compound & space group & system & measured & functional & remark & result \\
\hline
Y2Si2O7 & Fd-3m & +1% uniaxial strain along [110] & - & PET-MAD-S 1.6 (machine-learned potential) & - & strain energy 1.140 meV per atom; uniaxial tensile stress (negative in compression) 3.518 GPa \\
La3Ag2NiGa2Sn & Imm2 & - & - & r2SCAN+rVV10 & - & theoretical band gap 0.00 eV \\
MnCsFrF5 & Pmmm & using the FrRbMnF5 cell parameters & - & r²SCAN & - & theoretical band gap 1.72 eV \\
Mg2Hg2SSe3 & P3m1 & - & - & PBEsol & doubtful: the gap is so narrow that the bands may be inverted & me* 0.05 m0 \\
AlInPAs & P3m1 & uniaxially strained by -1.5% along [1-100] & - & PBEsol & - & reciprocal of the direction-averaged inverse hole effective mass 0.176 m0; strain energy 1.649 meV per atom; uniaxial tensile stress (negative in compression) -1.385 GPa \\
Zn2CdMgO4 & R3m & +2% (11-20) biaxial strain & - & r²SCAN & - & me* 0.21 m0 \\
Bi2MnO6 & P-31m & using the MgBi2O6 cell parameters & - & r²SCAN & - & electronic density of states near the Fermi level (within about 0.2 eV) 0.336 states/eV per atom; spin polarization near the Fermi level -5.18 % \\
C10H22MnN4O16P4 & P-1 & pressurized to 7.5 GPa & - & rVV10 & - & net spin moment 0.09 Bohr magnetons per atom \\
TaTi2Se2Te4 & P3m1 & - & - & r2SCAN+rVV10 & - & mean atomic volume 26.6 Å³/atom \\
LiNaB2C2 & P-6m2 & uniaxially strained by +1% along [0001] & - & PBEsol & - & mean atomic volume 8.6 Å³/atom \\
SiO2 (silica) & Ama2 & - & SiO2 (amorphous): electron mass 0.5 m_e (film, tunnelling effective mass, thermally grown thin oxide, Fowler-Nordheim tunnelling) & r²SCAN & - & me* 0.56 m0 \\
In8PdCe2 & P4/mmm & pressurized to 1 GPa & - & r²SCAN & doubtful: the run may have ended in a false, metastable or unconverged electronic or spin state & electronic density of states near the Fermi level (within about 0.4 eV) 0.907 states/eV per atom; spin polarization near the Fermi level 52.28 %; max. atomic spin moment ms 0.836 μB \\
InP (indium phosphide) & - & - & hole mass 0.6 m_e (298 K, density-of-states) & TASK & - & reciprocal of the direction-averaged inverse hole effective mass 0.214 m0 \\
ordered SnSe1.5Te0.5 & P3m1 & - & - & r2SCAN+rVV10 & - & electronic density of states near the Fermi level (within about 0.2 eV) 0.496 states/eV per atom \\
ZnLiNaTe2 & P3m1 & (0001)-plane biaxial strain: +3%, cell clamped out of plane & - & mTASK & - & theoretical minimum direct energy gap 2.140 eV \\
Al5CuRh4 & P4/mmm & - & - & SOGGA11 & - & theoretical band gap 0.00 eV \\
TiHfMgO5 & Cmc21 & +2.4% (001) biaxial strain & - & r²SCAN & - & lattice constant a 3.954 angstrom; lattice parameter b 10.23 angstrom; cell length c 9.988 angstrom; crystal density 5.433 g/cc; average nearest-neighbour interatomic distance 1.964 angstrom; minimum first-shell coordination distance d_min of Hf 2.005 angstrom \\
NbOI2 (niobium oxide diiodide) & C2/m & - & - & rev-vdW-DF2 & - & formation energy from the elements -1.61 eV/atom \\
Cr6GaGe & Pm-3 & -1.2% biaxial strain in the (001) plane & - & r²SCAN & - & electronic density of states near the Fermi level (within about 0.2 eV) 0.725 states/eV per atom; strain energy 5.527 meV per atom; avg. in-plane stress (+ = tension) -6.455 GPa \\
Al2Rh3Fe & P4/mmm & -0.8% (001) biaxial strain & - & rSCAN & - & theoretical band gap 0.00 eV \\
cubic YOH & F-43m & - & - & HSEsol & - & theoretical minimum direct energy gap 5.363 eV; reciprocal of the direction-averaged inverse hole effective mass 1.546 m0 \\
Ta4V2C3N3 & P3m1 & - & - & PBEsol & - & bulk modulus 325 GPa \\
PbLa2CaO6 & R-3 & using the CaLa2GeO6 cell parameters & - & DD-r2SCANH & - & theoretical minimum direct energy gap 6.626 eV \\
Mo8Pd & I4/mmm & - & - & PBEsol & - & bulk modulus 262 GPa \\
V2TiHfSe2Te6 & P1 & using the HfTiZr2Se2Te6 cell parameters & - & r2SCAN+D3(BJ) & - & average nearest-neighbour interatomic distance 2.670 angstrom; mean V-site bond distance (CN = 6) 2.723 angstrom \\
AlGa7TeSe7 & P3m1 & - & - & MACE-MPA-0+D3(BJ) (machine-learned potential) & - & mean atomic volume 25.2 Å³/atom \\
BiCr2Te6 & P-31m & collinear AFM, moments changing sign from one (0001) plane to the next & - & HLE17 & - & electronic density of states near the Fermi level (within about 0.4 eV) 0.421 states/eV per atom; max. atomic spin moment ms 3.681 μB \\
ZrAuSb & Pnma & - & - & PBEsol & - & formation energy from the elements -0.49 eV/atom \\
Mn2Pt2Ni3 & Cmmm & - & - & r²SCAN & - & crystal density 11.85 g/cc; average nearest-neighbour interatomic distance 2.479 angstrom; lattice constant a 3.860 angstrom; lattice parameter b 18.28 angstrom; cell length c 2.686 angstrom; mean Mn-site bond distance (CN = 11) 2.726 angstrom \\
h-boron nitride & - & +1.5% uniaxial deformation along [1-100], cell otherwise fixed & unstrained BN (hexagonal (α-BN), P63/mmc): band gap 6.0 eV (approximate) & LDA & - & theoretical band gap 3.32 eV \\
CaAg5AlGa & Cmcm & - & - & r²SCAN & - & crystal density 7.639 g/cc; average nearest-neighbour interatomic distance 2.759 angstrom; lattice constant a 5.929 angstrom; lattice parameter b 13.93 angstrom; cell length c 7.119 angstrom; average Ag-site bond length (first coordination sphere) 3.045 angstrom \\
ordered PtIn0.2Al0.8 & P4/mmm & - & - & r2SCAN-L & - & theoretical band gap 0.00 eV \\